Relaxed structures from a DFT study of randomly placed interstitial C atoms in CoAl (Pm-3m); 2.8 per 100 lattice sites, begun with parallel moments

They can include metastable forms, forms that only their symmetry keeps from distorting, and reference structures, such as a clean host or a free molecule. Many lattices were held, and may come from another functional. Learned potentials proposed many of the starting structures, and made any amorphous part.

A periodic cell (106 Al, 6 C and 106 Co atoms, net moment 15.6 μB), relaxed in PBEsol with the lattice free:
218
Lattice="0.0011 -11.4697 5.6718 2.8503 -5.7333 -11.3401 14.2367 2.8644 2.8325" pbc="T T T"
Al 4.278 -7.301 -9.918
Co 5.72 -8.656 -8.471
Co 2.843 -8.634 -8.491
Co 5.692 -6.016 -8.487
Co 2.848 -5.802 -8.52
Co 8.514 -5.76 -8.516
Co 11.391 -5.733 -8.516
C 5.73 -4.309 -8.432
Al 4.312 -12.832 -7.112
Al 4.268 -10.037 -7.071
Al 7.143 -10.041 -7.074
Al 9.954 -10.033 -7.078
Al 4.242 -7.228 -7.057
Al 7.167 -7.22 -7.054
Al 9.955 -7.159 -7.092
Al 12.74 -7.142 -7.055
Al 15.616 -4.375 -7.076
Al 9.963 -4.303 -7.104
Al 12.811 -4.304 -7.09
Al 4.199 -4.308 -7.043
Al 7.215 -4.291 -7.016
C 2.826 -15.785 -5.693
Co 5.687 -14.27 -5.667
Co 2.853 -14.073 -5.679
Co 2.838 -11.437 -5.653
Co 5.723 -11.429 -5.672
Co 8.556 -11.435 -5.663
Co 11.358 -11.445 -5.651
Co 2.841 -8.585 -5.651
Co 5.718 -8.601 -5.665
Co 8.556 -8.6 -5.65
Co 11.358 -8.589 -5.655
Co 14.182 -8.589 -5.67
Co 5.72 -5.751 -5.696
Co 2.848 -5.742 -5.681
Co 8.556 -5.743 -5.655
Co 11.368 -5.726 -5.659
Co 2.844 -2.878 -5.655
Co 11.381 -2.872 -5.688
Co 14.221 -2.89 -5.674
Co 5.716 -2.844 -5.668
Co 8.556 -2.849 -5.661
Co 14.208 -5.753 -5.646
Al 7.117 -15.719 -4.288
Al 9.963 -12.884 -4.251
Al 4.312 -12.822 -4.272
Al 7.16 -12.829 -4.274
Al 4.337 -10.006 -4.291
Al 15.627 -9.954 -4.28
Al 4.331 -7.109 -4.293
Al 1.434 -4.317 -4.276
Al 4.302 -4.3 -4.275
Al 7.123 -4.305 -4.262
Al 9.964 -4.309 -4.262
Al 12.804 -4.315 -4.266
Al 15.655 -4.319 -4.265
Al 12.804 -1.453 -4.274
Al 15.665 -1.455 -4.277
Al 9.975 -1.437 -4.265
Al 4.281 -15.773 -4.236
Al 9.955 -15.693 -4.201
Al 12.781 -12.839 -4.211
Al 7.133 -10.012 -4.232
Al 9.966 -10.019 -4.235
Al 12.788 -10.014 -4.239
Al 7.134 -7.164 -4.248
Al 9.966 -7.164 -4.241
Al 12.79 -7.165 -4.242
Al 15.655 -7.172 -4.247
Co 2.898 -8.321 -2.856
Co 2.889 -5.703 -2.864
Co 2.872 -2.883 -2.878
Co 8.543 -2.894 -2.862
Co 11.398 -2.912 -2.877
Co 14.24 -2.891 -2.879
Co 2.845 -14.322 -2.831
Co 8.534 -14.285 -2.826
Co 11.383 -14.305 -2.821
Co 14.268 -14.319 -2.832
Co 5.722 -14.067 -2.816
Co 2.82 -11.715 -2.791
Co 5.715 -11.431 -2.816
Co 8.563 -11.436 -2.826
Co 11.373 -11.446 -2.821
Co 14.221 -11.423 -2.827
C 2.846 -10.019 -2.825
Co 5.71 -8.564 -2.828
Co 8.553 -8.591 -2.825
Co 11.384 -8.59 -2.824
Co 14.207 -8.587 -2.829
Co 5.725 -5.723 -2.84
Co 8.543 -5.74 -2.837
Co 11.385 -5.74 -2.832
Co 14.225 -5.734 -2.84
Co 5.705 -2.879 -2.85
Al 15.594 -7.165 -1.462
Al 1.496 -4.29 -1.47
Al 15.639 -4.262 -1.459
Al 1.447 -1.504 -1.473
Al 4.233 -1.48 -1.461
Al 7.12 -1.492 -1.471
Al 9.986 -1.544 -1.492
Al 12.85 -1.531 -1.468
Al 9.968 -12.886 -1.413
Al 12.811 -12.9 -1.423
Al 15.608 -12.904 -1.35
Al 7.165 -12.831 -1.376
Al 1.367 -10.035 -1.355
Al 4.337 -10.023 -1.357
Al 7.132 -10.014 -1.41
Al 9.967 -10.019 -1.406
Al 12.793 -10.025 -1.408
Al 15.585 -10.028 -1.409
Al 7.129 -7.169 -1.414
Al 9.96 -7.172 -1.415
Al 12.807 -7.163 -1.403
Al 1.47 -7.142 -1.424
Al 4.331 -7.112 -1.386
Al 4.301 -4.307 -1.433
Al 7.124 -4.311 -1.422
Al 9.958 -4.331 -1.431
Al 12.814 -4.318 -1.427
Al 4.277 -12.897 -1.341
Co 2.836 -11.486 0.008
Co 5.71 -11.455 0.021
Co 11.385 -11.464 -0.005
Co 14.201 -11.479 0.007
Co 8.559 -11.447 0.015
Co 2.877 -8.581 -0.008
Co 5.71 -8.599 0.015
Co 8.54 -8.604 0.01
Co 11.383 -8.591 0.003
Co 14.216 -8.614 0.02
Co 8.521 -5.76 -0.01
Co 11.366 -5.75 -0.009
Co 2.908 -5.723 0.004
Co 5.719 -5.739 0.007
Co 14.257 -5.713 -0.009
Co 2.869 -2.911 -0.019
Co 5.686 -2.889 -0.018
Co 8.535 -2.898 -0.024
Co 11.372 -2.941 -0.012
Co 14.275 -2.887 -0.016
Co 11.427 -0.301 -0.03
Co 2.806 -0.066 0.005
Co 14.242 -0.064 -0.038
Co 5.437 -0.024 -0.011
C 7.145 0.012 0.002
Co 8.844 -0.004 -0.041
Al 1.413 -12.91 1.42
Al 4.283 -12.899 1.418
Al 7.128 -12.889 1.427
Al 1.426 -10.03 1.419
Al 4.268 -10.034 1.42
Al 7.125 -10.039 1.431
Al 9.984 -10.028 1.415
Al 12.795 -10.04 1.424
Al 1.494 -7.181 1.441
Al 4.295 -7.164 1.421
Al 7.114 -7.17 1.418
Al 9.96 -7.165 1.411
Al 12.818 -7.149 1.416
Al 9.905 -4.351 1.383
Al 12.812 -4.367 1.356
Al 4.299 -4.32 1.418
Al 7.109 -4.309 1.404
Al 4.258 -1.535 1.415
Al 9.925 -1.509 1.431
Al 12.86 -1.481 1.388
Al 12.834 1.328 1.434
Al 15.612 -10.097 1.458
Al 1.494 -4.298 1.458
Al 7.102 -1.499 1.453
Al 9.943 1.491 1.525
Co 2.85 -11.479 2.818
Co 5.678 -11.468 2.846
Co 8.571 -11.478 2.833
Co 11.404 -11.515 2.825
Co 14.23 -11.516 2.825
Co 2.865 -8.588 2.831
Co 5.69 -8.597 2.837
Co 8.535 -8.575 2.817
Co 11.407 -8.556 2.823
Co 14.229 -8.613 2.833
Co 0.028 -5.714 2.818
Co 2.888 -5.727 2.847
Co 5.706 -5.737 2.842
Co 8.506 -5.736 2.827
Co 11.357 -5.715 2.828
Co 14.276 -5.696 2.824
Co 5.698 -2.897 2.843
Co 8.492 -2.892 2.843
Co 14.521 -2.847 2.839
Co 11.355 -0.067 2.839
Co 14.27 -0.082 2.825
Co 14.256 2.581 2.836
Co 11.115 -2.913 2.876
C 12.819 -2.911 2.867
Al 9.953 -9.97 4.124
Al 12.864 -10.051 4.199
Al 1.486 -10.033 4.201
Al 4.221 -10.006 4.24
Al 7.123 -9.969 4.212
Al 9.923 -7.104 4.221
Al 12.854 -7.109 4.22
Al 4.286 -7.154 4.258
Al 7.11 -7.159 4.266
Al 12.806 -4.355 4.32
Al 9.884 -4.328 4.293
Al 12.793 -1.401 4.313
C 11.345 -10.065 5.651
Co 5.677 -8.578 5.668
Co 8.565 -8.555 5.672
Co 14.228 -8.607 5.673
Co 11.364 -8.35 5.651
Co 11.355 -5.687 5.674
Co 14.268 -5.684 5.674
Al 12.766 -7.077 7.036

A periodic cell (106 Al, 6 C and 106 Co atoms, net moment 2.5 μB), relaxed in PBEsol with the lattice free:
218
Lattice="-2.8287 5.739 -11.4034 2.8353 -11.483 -5.7058 -14.1323 -2.8607 0.0016" pbc="T T T"
Al -12.704 -7.165 -15.686
Al -4.243 -7.109 -15.655
Al -7.072 -4.287 -15.689
Al -4.235 -4.284 -15.699
Al -1.401 -4.292 -15.703
Al -9.918 -7.132 -15.626
Al -7.034 -7.124 -15.629
Co -14.116 -5.731 -14.287
Co -11.301 -5.732 -14.262
Co -5.653 -5.678 -14.259
Co -2.809 -5.669 -14.26
Co 0.021 -5.714 -14.259
Co -14.129 -2.886 -14.291
Co -11.284 -2.891 -14.271
Co -8.489 -2.875 -14.263
Co -5.661 -2.866 -14.281
Co -2.822 -2.866 -14.296
Co -11.313 -8.589 -14.232
Co -8.479 -8.585 -14.217
Co -8.484 -5.705 -14.243
Al -1.355 -7.161 -12.887
Al -4.243 -7.096 -12.91
Al -12.682 -4.334 -12.888
Al -4.261 -4.24 -12.864
Al -1.368 -4.244 -12.873
Al -7.103 -1.488 -12.865
Al -4.217 -1.476 -12.866
Al -1.431 -1.459 -12.888
Al -15.574 -1.4 -12.872
Al -12.676 -1.398 -12.887
Al -7.116 1.434 -12.88
Al -4.194 1.428 -12.888
Al -12.721 -10.02 -12.809
Al -9.897 -10.011 -12.808
Al -12.711 -7.159 -12.829
Al -9.895 -7.159 -12.82
Al -7.096 -7.097 -12.843
Al -9.898 -4.301 -12.832
Al -7.075 -4.286 -12.827
Al -9.902 -1.442 -12.834
Co -14.101 -2.859 -11.682
C -5.632 -10.034 -11.415
Co -2.781 -8.877 -11.377
Co -11.316 -8.59 -11.398
Co -8.477 -8.569 -11.395
Co -0.011 -8.628 -11.392
Co -5.66 -8.33 -11.411
C -2.804 -7.169 -11.406
Co -14.114 -5.71 -11.431
Co -11.305 -5.742 -11.417
Co -8.504 -5.715 -11.398
Co -5.65 -5.675 -11.405
Co -0.008 -5.712 -11.406
Co -2.8 -5.455 -11.407
Co -11.319 -2.878 -11.439
Co -8.501 -2.884 -11.404
Co -5.658 -2.888 -11.405
Co -2.809 -2.847 -11.42
Co -5.677 -0.266 -11.408
Co -14.135 0.003 -11.413
Co -11.306 0.011 -11.388
Co -8.477 -0.04 -11.4
Co -2.818 -0.021 -11.431
C -5.65 1.444 -11.399
Co -14.124 2.886 -11.365
Co -8.481 2.899 -11.376
Co -2.832 2.908 -11.414
Co -5.634 3.151 -11.424
Co -11.322 2.875 -11.111
Al -12.727 -10.031 -9.984
Al -9.89 -10.02 -9.984
Al -12.724 -7.167 -9.983
Al -9.899 -7.169 -9.983
Al -7.089 -7.109 -9.954
Al -12.666 -4.362 -9.976
Al -9.918 -4.301 -9.98
Al -7.071 -4.303 -9.982
Al -4.256 -4.253 -9.95
C -14.131 -2.857 -9.98
Al -9.911 -1.452 -9.989
Al -7.097 -1.501 -9.956
Al -4.199 -1.475 -9.955
Al -1.448 -1.486 -9.978
Al -12.678 -1.365 -9.977
Al -15.539 1.454 -9.973
Al -1.463 1.497 -9.986
Al -4.208 -10.094 -9.897
Al -7.1 -10.021 -9.927
Al -1.358 -7.176 -9.92
Al -4.248 -7.108 -9.898
Al -1.363 -4.25 -9.947
Al -12.767 1.414 -9.917
Al -9.854 1.409 -9.931
Al -7.12 1.439 -9.923
Al -4.182 1.422 -9.924
Al -4.218 4.371 -9.948
Co -5.64 -11.505 -8.564
Co -11.307 -8.62 -8.567
Co -8.467 -8.607 -8.56
Co -5.644 -8.571 -8.559
Co -2.817 -8.63 -8.554
Co -0.001 -5.757 -8.557
Co -8.483 -5.744 -8.557
Co -2.809 -5.699 -8.552
Co -8.485 -2.898 -8.566
Co -5.649 -0.062 -8.58
Co -8.478 -0.046 -8.552
Co -5.644 2.885 -8.561
Co -11.307 -11.455 -8.546
Co -8.478 -11.454 -8.544
Co 0.007 -8.622 -8.549
Co -11.304 -5.778 -8.543
Co -5.651 -5.711 -8.535
Co -11.336 -2.854 -8.532
Co -5.64 -2.892 -8.544
Co -2.808 -2.875 -8.523
Co 0.005 -2.878 -8.519
Co -14.16 0.021 -8.51
Co -11.312 0.016 -8.543
Co -2.8 -0.022 -8.52
Co -8.473 2.917 -8.526
Co -2.823 2.882 -8.542
Co -14.149 -2.841 -8.274
Al -12.749 -7.239 -7.16
Al -9.861 -7.24 -7.167
Al -9.849 -4.324 -7.189
Al -7.026 -1.509 -7.164
Al -9.901 -1.443 -7.199
Al -7.015 1.382 -7.216
Al -4.218 1.378 -7.156
Al -9.946 1.461 -7.169
Al -9.876 -12.911 -7.123
Al -9.884 -10.048 -7.134
Al -7.033 -10.045 -7.129
Al -4.25 -10.042 -7.125
Al -1.409 -10.039 -7.131
Al 1.423 -10.035 -7.13
Al -7.049 -7.182 -7.134
Al -4.222 -7.173 -7.133
Al -1.42 -7.178 -7.135
Al 1.413 -7.188 -7.136
Al -12.753 -4.352 -7.13
Al -7.064 -4.323 -7.128
Al -4.225 -4.314 -7.119
Al -1.407 -4.319 -7.112
Al -4.226 -1.457 -7.12
Al -1.427 -1.478 -7.054
Al -12.738 -1.326 -7.099
Al -1.449 1.476 -7.06
Co -11.285 -14.325 -5.706
Co -11.292 -11.478 -5.713
Co -8.471 -11.463 -5.7
Co -5.646 -11.474 -5.667
Co -2.824 -11.449 -5.695
Co 0.007 -11.437 -5.718
Co -11.3 -8.651 -5.716
Co -8.455 -8.628 -5.718
Co -5.643 -8.597 -5.705
Co -2.827 -8.605 -5.713
Co 0.002 -8.607 -5.718
Co -11.306 -6.027 -5.711
Co -8.478 -5.795 -5.728
Co -5.63 -5.751 -5.716
Co -0.013 -5.771 -5.709
Co -2.823 -5.747 -5.703
C -11.312 -4.314 -5.694
Co -8.483 -2.89 -5.742
Co -5.62 -2.897 -5.712
Co -2.822 -2.893 -5.683
Co 0.008 -2.927 -5.678
Co -14.131 -2.829 -5.654
Co -11.339 -2.606 -5.701
Co -8.465 -0.257 -5.735
Co -5.634 -0.055 -5.705
Co -14.153 0.048 -5.673
Co -11.302 0.039 -5.696
Co -2.82 -0.022 -5.685
Al -9.88 -10.05 -4.295
Al -7.056 -10.041 -4.286
Al -12.751 -7.238 -4.257
Al -9.852 -7.244 -4.264
Al -7.054 -7.192 -4.292
Al -4.237 -7.18 -4.29
Al -1.42 -7.18 -4.294
Al 1.421 -7.189 -4.302
Al -9.859 -4.369 -4.271
Al -7.03 -4.357 -4.343
Al -4.225 -4.321 -4.271
Al -1.426 -4.323 -4.27
Al -6.993 -1.464 -4.3
Al -4.226 -1.454 -4.272
Al -9.925 -1.394 -4.252
Al -1.409 -1.436 -4.271
Al -1.419 1.445 -4.261
Al -12.776 -4.292 -4.209
Al -12.755 -1.362 -4.232
Al -4.204 1.376 -4.241
Co -8.46 -2.89 -3.113
Co -11.312 -5.769 -2.881
Co -8.453 -5.753 -2.887
Co -5.65 -5.762 -2.872
Co -0.013 -5.767 -2.873
Co -5.651 -2.885 -2.873
Co -0.006 -2.87 -2.862
Co -11.306 -2.843 -2.867
Co -2.831 -5.773 -2.847
Co -2.816 -2.85 -2.843
Co -14.136 -2.835 -2.844
Co -5.65 -0.01 -2.842
Co -2.824 0.001 -2.85
Al -1.376 -1.374 -1.458
Al -9.948 -4.357 -1.434
Al -7.009 -4.368 -1.417
Al -12.701 -4.283 -1.425
C -8.473 -2.872 -1.408
Al -9.94 -1.376 -1.405
Al -7.019 -1.376 -1.408
Al -4.27 -1.392 -1.448

A periodic cell (106 Al, 6 C and 106 Co atoms, net moment 9.4 μB), relaxed in PBEsol with the lattice free:
218
Lattice="-0.0026 -5.6992 11.3806 -8.5333 8.5561 5.696 -11.3921 -8.5677 -2.852" pbc="T T T"
Al -12.822 -7.136 -1.43
Al -10.024 -7.078 -1.429
Co -11.417 -8.535 0.038
Co -14.259 -5.724 -0.01
Co -11.402 -5.695 -0.025
Co -8.538 -5.703 0.018
Co -8.527 -2.865 -0.026
Co -5.667 -2.866 0.005
Al -12.823 -7.135 1.422
Al -12.866 -4.353 1.413
Al -15.675 -4.28 1.427
Al -9.91 -4.334 1.433
Al -7.11 -4.269 1.427
Al -4.256 -4.272 1.417
Al -12.86 -1.378 1.402
Al -9.899 -1.375 1.404
Al -7.105 -1.444 1.415
Al -4.266 -1.427 1.418
Al -4.273 1.418 1.422
Al -10.023 -7.088 1.482
C -11.389 -2.863 1.457
Al -1.462 -1.355 1.452
Co -17.067 0.02 2.569
Co -14.266 -5.74 2.831
Co -5.674 -2.856 2.842
Co -17.133 -2.834 2.816
Co -2.853 -2.836 2.849
Co -14.23 0.027 2.805
Co -11.363 0.003 2.84
Co -8.511 -0.005 2.831
Co -5.683 -0.018 2.831
Co -8.535 2.815 2.838
Co -5.689 2.837 2.838
Co -11.425 -8.577 2.865
Co -8.546 -8.555 2.89
Co -11.394 -5.739 2.881
Co -8.519 -5.712 2.864
Co -5.675 -5.687 2.862
Co -14.198 -2.86 2.858
Co -8.525 -2.85 2.866
Co -2.868 0.018 2.854
Co -11.37 -2.841 3.154
Al -12.878 -7.213 4.233
Al -12.888 -4.394 4.226
Al -15.7 -4.337 4.213
Al -15.596 -1.413 4.188
Al -9.981 1.386 4.233
Al -7.079 1.365 4.233
Al -10.022 4.277 4.197
Al -7.069 4.268 4.203
Al -12.84 -10.009 4.258
Al -9.979 -9.997 4.272
Al -9.936 -7.184 4.265
Al -7.099 -7.131 4.286
Al -9.852 -4.338 4.288
Al -7.092 -4.279 4.28
Al -4.258 -4.272 4.268
Al -18.583 -1.39 4.289
Al -7.093 -1.434 4.264
Al -4.27 -1.428 4.26
Al -1.445 -1.418 4.276
Al -12.807 -1.278 4.268
Al -9.883 -1.347 4.295
C -17.068 0.021 4.281
Al -12.798 1.441 4.273
Al -4.281 1.417 4.264
Al -15.592 1.49 4.277
Al -12.789 4.275 4.279
Co -11.412 -11.414 5.669
Co -14.283 -8.613 5.676
Co -11.417 -8.615 5.678
Co -8.512 -8.584 5.69
Co -11.449 -5.989 5.666
Co -14.269 -5.761 5.688
Co -8.484 -5.741 5.714
Co -5.654 -5.706 5.685
C -11.405 -4.273 5.699
Co -17.365 -2.9 5.721
Co -2.85 -2.852 5.686
Co -0.034 -2.858 5.715
C -15.664 -2.822 5.694
Co -13.961 -2.797 5.698
Co -8.495 -2.825 5.699
Co -5.66 -2.849 5.68
Co -11.353 -2.57 5.745
Co -14.228 0.045 5.738
Co -8.498 -0.017 5.714
Co -5.678 -0.023 5.691
Co -2.873 -0.012 5.682
Co -11.359 0.058 5.724
Co -8.532 2.58 5.684
Co -11.369 2.84 5.694
Co -5.708 2.807 5.683
Co -14.217 2.874 5.707
C -8.568 4.284 5.661
Co -11.367 5.736 5.689
Co -8.572 5.987 5.652
Co -17.105 0.071 5.989
Al -12.835 -10.015 7.092
Al -9.965 -10.002 7.101
Al -9.944 -7.251 7.076
Al -15.698 -7.159 7.101
Al -12.91 -7.237 7.101
Al -7.042 -7.174 7.087
Al -4.254 -7.132 7.107
Al -15.693 -4.335 7.145
Al -7.045 -4.251 7.08
Al -4.258 -4.277 7.105
Al -1.439 -4.275 7.106
Al -9.874 -4.188 7.112
Al -7.095 -1.434 7.122
Al -4.275 -1.44 7.108
Al -4.292 1.408 7.122
Al -12.794 1.453 7.132
Al -7.126 4.227 7.131
Al -12.88 -4.305 7.183
Al -18.584 -1.423 7.188
Al -15.639 -1.381 7.22
Al -9.905 -1.372 7.18
Al -12.781 -1.323 7.196
Al -9.978 1.394 7.162
Al -7.084 1.368 7.152
Al -15.611 1.475 7.176
Al -10.018 4.286 7.173
Co -11.412 -14.216 8.49
Co -11.403 -11.422 8.503
Co -8.53 -11.438 8.486
Co -14.291 -8.604 8.517
Co -11.424 -8.596 8.503
Co -8.487 -8.575 8.52
Co -5.663 -8.577 8.533
Co -17.108 -5.722 8.527
Co -14.296 -5.729 8.528
C -9.964 -5.706 8.487
Co -8.252 -5.711 8.528
Co -5.644 -5.708 8.529
Co -2.857 -5.687 8.518
Co -17.118 -2.861 8.538
Co -5.675 -2.852 8.538
Co -2.86 -2.86 8.529
Co -14.224 -2.837 8.547
Co -5.694 -0.03 8.549
Co -8.558 2.821 8.543
Co -5.729 2.83 8.546
Co -11.668 -5.77 8.555
Co -11.39 -2.825 8.557
Co -8.488 -2.842 8.556
Co -14.212 0.028 8.58
Co -11.369 0.032 8.585
Co -8.52 0.004 8.573
Co -11.384 2.857 8.554
Co -8.586 5.729 8.55
Al -12.859 -10.037 9.898
Al -9.921 -10.021 9.894
Al -12.915 -7.17 9.943
Al -9.917 -7.165 9.946
Al -15.69 -7.148 9.936
Al -18.519 -4.284 9.943
Al -15.672 -4.27 9.935
Al -1.439 -4.264 9.943
Al -7.11 -9.995 9.954
Al -7.051 -7.171 9.981
Al -4.261 -7.128 9.954
Al -12.845 -4.252 9.985
Al -7.055 -4.254 9.985
Al -4.269 -4.282 9.954
Al -9.96 -4.235 9.998
Al -15.652 -1.434 9.967
Al -12.791 -1.42 9.974
Al -9.95 -1.428 9.97
Al -7.109 -1.43 9.972
Al -4.284 -1.445 9.958
Al -12.79 1.436 9.978
Al -9.956 1.429 9.979
Al -7.124 1.419 9.971
Al -7.193 4.237 9.997
Al -9.967 4.28 9.965
Co -11.406 -8.59 11.129
Co -14.254 -8.594 11.344
Co -17.081 -5.699 11.323
Co -11.409 -5.72 11.342
Co -14.255 -5.705 11.354
Co -8.499 -5.702 11.355
Co -5.68 -5.71 11.386
Co -2.867 -5.682 11.377
Co -8.526 -2.854 11.381
Co -5.685 -2.852 11.393
Co -2.868 -2.867 11.369
Co -17.079 -2.849 11.363
Co -14.224 -2.838 11.376
Co -11.382 -2.841 11.391
Co -14.2 -0.014 11.379
Co -11.372 0.001 11.39
Co -8.539 -0.005 11.385
Co -5.708 -0.014 11.381
Co -8.558 2.843 11.398
Co -11.375 2.856 11.384
Al -15.638 -7.178 12.744
Al -18.538 -4.248 12.737
Al -15.622 -4.245 12.737
Al -12.792 -4.28 12.788
Al -9.961 -4.293 12.783
Al -7.109 -4.286 12.797
Al -15.637 -1.437 12.802
Al -12.793 -1.428 12.804
Al -9.954 -1.432 12.802
Al -7.129 -1.433 12.804
Al -4.287 -1.437 12.803
Al -9.967 1.428 12.799
Al -7.127 1.428 12.788
Co -11.385 -2.855 14.213
Co -14.212 -2.848 14.216
Co -11.386 0.012 14.216
Co -8.555 0.023 14.211
Co -5.705 -0.004 14.195
Co -8.557 2.875 14.197
Al -10.005 1.495 15.604
Al -7.121 1.463 15.557

A periodic cell (106 Al, 6 C and 106 Co atoms, net moment 8.4 μB), relaxed in PBEsol with the lattice free:
218
Lattice="-0.0028 -5.6995 11.3768 -8.5262 8.5562 5.6941 -11.385 -8.5698 -2.8516" pbc="T T T"
Al -12.814 -7.14 -1.43
Al -10.018 -7.079 -1.428
Co -11.408 -8.537 0.04
Co -14.253 -5.729 -0.011
Co -11.396 -5.697 -0.027
Co -8.534 -5.701 0.018
Co -8.521 -2.867 -0.027
Co -5.661 -2.866 0.004
Al -12.816 -7.138 1.421
Al -12.858 -4.358 1.409
Al -15.667 -4.282 1.428
Al -9.907 -4.333 1.43
Al -7.105 -4.266 1.425
Al -4.248 -4.27 1.416
Al -12.853 -1.376 1.4
Al -9.892 -1.374 1.4
Al -7.102 -1.446 1.413
Al -4.26 -1.429 1.418
Al -4.271 1.416 1.422
Al -10.019 -7.086 1.483
C -11.384 -2.862 1.464
Al -1.456 -1.353 1.452
Co -17.05 0.019 2.567
Co -14.259 -5.746 2.829
Co -5.669 -2.857 2.839
Co -17.123 -2.839 2.822
Co -2.847 -2.836 2.847
Co -14.222 0.029 2.803
Co -11.356 0.004 2.84
Co -8.505 -0.007 2.83
Co -5.679 -0.021 2.829
Co -8.529 2.814 2.837
Co -5.687 2.835 2.836
Co -11.415 -8.58 2.863
Co -8.541 -8.554 2.888
Co -11.389 -5.741 2.882
Co -8.516 -5.711 2.863
Co -5.669 -5.683 2.861
Co -14.183 -2.86 2.859
Co -8.523 -2.85 2.865
Co -2.864 0.016 2.854
Co -11.366 -2.845 3.161
Al -12.87 -7.216 4.232
Al -12.888 -4.401 4.224
Al -15.692 -4.346 4.209
Al -15.585 -1.409 4.188
Al -9.972 1.385 4.23
Al -7.073 1.361 4.231
Al -10.015 4.277 4.193
Al -7.064 4.267 4.2
Al -12.831 -10.012 4.257
Al -9.971 -9.997 4.269
Al -9.933 -7.184 4.268
Al -7.094 -7.129 4.284
Al -9.844 -4.34 4.287
Al -7.088 -4.278 4.277
Al -4.251 -4.271 4.265
Al -18.566 -1.397 4.296
Al -7.088 -1.435 4.261
Al -4.264 -1.43 4.256
Al -1.439 -1.419 4.274
Al -12.797 -1.273 4.271
Al -9.877 -1.345 4.295
C -17.058 0.022 4.28
Al -12.788 1.442 4.272
Al -4.28 1.413 4.261
Al -15.581 1.493 4.277
Al -12.776 4.275 4.277
Co -8.564 5.991 5.647
Co -11.403 -11.415 5.668
Co -14.275 -8.618 5.674
Co -11.411 -8.616 5.676
Co -8.507 -8.585 5.688
Co -11.448 -5.986 5.673
Co -14.264 -5.767 5.687
Co -8.478 -5.742 5.713
Co -5.649 -5.705 5.682
C -11.401 -4.266 5.69
Co -17.35 -2.926 5.719
Co -2.845 -2.853 5.683
Co -0.031 -2.857 5.715
C -15.649 -2.828 5.683
Co -13.946 -2.798 5.701
Co -8.491 -2.824 5.697
Co -5.656 -2.85 5.676
Co -11.342 -2.564 5.749
Co -8.49 -0.017 5.713
Co -5.673 -0.027 5.689
Co -2.87 -0.015 5.679
Co -14.221 0.05 5.737
Co -11.349 0.062 5.725
Co -8.525 2.581 5.677
Co -11.356 2.84 5.693
Co -5.706 2.802 5.679
Co -14.203 2.877 5.704
C -8.562 4.288 5.655
Co -11.353 5.739 5.687
Co -17.091 0.084 5.987
Al -12.828 -10.02 7.091
Al -9.958 -10.002 7.099
Al -9.94 -7.252 7.077
Al -15.689 -7.165 7.099
Al -12.907 -7.245 7.098
Al -7.036 -7.175 7.085
Al -4.251 -7.133 7.104
Al -15.683 -4.337 7.14
Al -4.255 -4.277 7.101
Al -1.437 -4.274 7.105
Al -9.871 -4.191 7.109
Al -7.041 -4.25 7.074
Al -7.09 -1.435 7.12
Al -4.271 -1.444 7.104
Al -7.079 1.366 7.149
Al -4.29 1.403 7.118
Al -12.784 1.456 7.13
Al -7.125 4.217 7.128
Al -12.874 -4.31 7.179
Al -18.562 -1.428 7.178
Al -15.633 -1.382 7.208
Al -9.896 -1.369 7.181
Al -12.773 -1.317 7.192
Al -9.966 1.396 7.16
Al -15.598 1.481 7.175
Al -10.006 4.286 7.169
Co -11.402 -14.218 8.487
Co -11.395 -11.427 8.499
Co -8.524 -11.442 8.482
Co -14.284 -8.609 8.513
Co -11.419 -8.601 8.501
Co -8.48 -8.577 8.515
Co -5.658 -8.578 8.531
Co -11.661 -5.78 8.539
Co -17.096 -5.725 8.525
Co -14.289 -5.734 8.525
C -9.956 -5.711 8.488
Co -8.245 -5.708 8.52
Co -5.64 -5.709 8.525
Co -2.855 -5.687 8.515
Co -17.104 -2.865 8.532
Co -5.672 -2.854 8.534
Co -2.859 -2.861 8.528
Co -14.213 -2.837 8.539
Co -11.384 -2.824 8.549
Co -5.69 -0.032 8.546
Co -8.55 2.818 8.542
Co -5.726 2.825 8.545
Co -8.576 5.724 8.548
Co -8.483 -2.842 8.551
Co -14.203 0.029 8.576
Co -11.36 0.036 8.583
Co -8.513 0.005 8.572
Co -11.372 2.858 8.551
Al -12.853 -10.043 9.893
Al -9.916 -10.023 9.889
Al -15.68 -7.155 9.934
Al -12.907 -7.174 9.939
Al -9.915 -7.172 9.945
Al -18.505 -4.286 9.941
Al -15.659 -4.27 9.928
Al -1.438 -4.265 9.94
Al -7.105 -9.996 9.95
Al -7.048 -7.171 9.976
Al -4.259 -7.128 9.951
Al -12.833 -4.257 9.976
Al -7.052 -4.254 9.981
Al -4.268 -4.284 9.95
Al -9.954 -4.235 9.99
Al -15.64 -1.434 9.959
Al -12.78 -1.419 9.968
Al -9.943 -1.427 9.965
Al -7.105 -1.432 9.969
Al -4.283 -1.449 9.955
Al -12.779 1.438 9.975
Al -9.947 1.431 9.978
Al -7.119 1.417 9.97
Al -7.19 4.232 9.999
Al -9.956 4.28 9.963
Co -11.404 -8.597 11.13
Co -14.245 -8.6 11.34
Co -17.068 -5.701 11.317
Co -14.247 -5.706 11.348
Co -11.401 -5.721 11.335
Co -8.494 -5.702 11.349
Co -5.676 -5.712 11.383
Co -2.866 -5.683 11.374
Co -8.522 -2.854 11.377
Co -5.684 -2.854 11.389
Co -2.868 -2.87 11.366
Co -17.066 -2.849 11.356
Co -14.211 -2.838 11.368
Co -11.373 -2.84 11.384
Co -14.189 -0.014 11.373
Co -11.362 0.002 11.385
Co -8.534 -0.005 11.383
Co -5.704 -0.017 11.376
Co -8.551 2.842 11.399
Co -11.364 2.857 11.381
Al -15.628 -7.184 12.741
Al -18.523 -4.252 12.732
Al -15.61 -4.244 12.729
Al -12.781 -4.28 12.781
Al -9.954 -4.294 12.776
Al -7.105 -4.287 12.791
Al -15.624 -1.438 12.797
Al -12.781 -1.427 12.8
Al -9.946 -1.432 12.799
Al -7.126 -1.433 12.8
Al -4.286 -1.439 12.799
Al -9.961 1.427 12.796
Al -7.12 1.426 12.785
Co -11.375 -2.855 14.208
Co -14.2 -2.849 14.21
Co -11.377 0.013 14.212
Co -8.549 0.024 14.207
Co -5.703 -0.006 14.19
Co -8.55 2.875 14.192
Al -9.997 1.499 15.598
Al -7.113 1.465 15.553
